Computed values

According to HISS, Fe4IrPdGe2 [P-4m2, no. 115] has a calculated E_g of 0.00 eV.